Q: What does HSE06+D3 give for Ga2IBr [C2/m]?
A: The calculated direct band gap is 1.303 eV.

Task: estimate the DD-RSH-CAM result for Sn3P4 [P-43m] (+1.6% equibiaxial strain in (111)).
Answer: calculated direct band gap 1.269 eV and median of the energy distribution of optical transitions 4.043 eV